| Formula | Space group | System | Theory | Average κ<sub>L</sub> at 300 K (MLIP, BTE, one element's mass modified) [W/(m·K)] | Largest principal value of the MLIP-BTE lattice thermal conductivity tensor at 300 K after mass substitution on one element [W/(m·K)] | Smallest eigenvalue of κ<sub>lat</sub> (MLIP, phonon BTE, T = 300 K, one element's mass altered) [W/(m·K)] | MLIP-BTE phonon thermal conductivity anisotropy factor (highest/lowest direction) at 300 K with one element's atomic mass modified | Average isotopically pure lattice thermal conductivity at 300 K (BTE, machine-learning potential, atomic mass of one element changed) [W/(m·K)] | Mean relative phonon linewidth at 300 K (BTE, machine-learning potential, one element's mass changed) [%] |
|---|---|---|---|---|---|---|---|---|---|
| Sr<sub>3</sub>Ga<sub>2</sub>Ge<sub>4</sub>O<sub>14</sub> | C2, #5 | temperature: 300, mass of: Sr, mass: 40.1 | Boltzmann equation in PET-MAD, on a structure that the potential relaxed and DFT didn't, with Sr's mass set to 40.1 | 2.04 | 2.58 | 1.40 | 1.84 | 2.05 | 2.76 |
| lithium manganese vanadium oxide LiMnVO<sub>4</sub> | Cmcm, #63 | temperature: 300, mass of: Li, mass: 63.5 | Boltzmann equation in PET-OMat, on a structure that the potential relaxed and DFT didn't, with Li's mass set to 63.5 | 2.73 | 3.10 | 2.09 | 1.48 | 2.77 | 5.12 |
| indium molybdenum oxide In<sub>2</sub>MoO<sub>6</sub> | P4<sub>2</sub>/mnm, #136 | temperature: 300, mass of: Mo, mass: 127.6 | Boltzmann equation in PET-MAD, on a structure that the potential relaxed and DFT didn't, with Mo's mass set to 127.6 | 8.59 | 9.06 | 7.65 | 1.18 | 8.65 | 2.93 |
| NaLi3Sn3O8 | R-3m | temperature: 300, mass of: Na, mass: 6.9 | Boltzmann equation in PET-MAD, on a structure that the potential relaxed and DFT didn't, with Na's mass set to 6.9 | 2.76 | 2.98 | 2.31 | 1.29 | 2.78 | 7.13 |